| crystal | space group | case | lab value | method | result |
|---|---|---|---|---|---|
| MgOs2Ta | P4/mmm | - | - | HSE06 | elastic stiffness constant C13 133.7 GPa; elastic stiffness constant C33 292.2 GPa; elastic stiffness constant C44 95.77 GPa; Poisson's ratio (Voigt–Reuss–Hill average) 0.281; polycrystalline P-wave velocity 4.797 km/s; polycrystalline transverse sound velocity 2.650 km/s |
| hexagonal zinc telluride | P63mc | -1% uniaxial strain along [11-20] | unstrained ZnTe (F-43m): density 5.636 g/cm³ (300 K); unstrained ZnTe (hexagonal high-temperature form, P63mc): a = 4.31, c = 7.09 Å (high-temperature form, above 430 C) | HSE06 | lattice parameter along the a axis 4.336 Å; length of lattice vector c 7.139 Å; D_calc 5.553 g/cm^3; nearest-neighbor distance averaged over all atoms 2.652 Å; minimum distance from Te to its nearest neighbors 2.652 Å; longest Te–X distance (X = first-shell neighbor) 2.664 Å |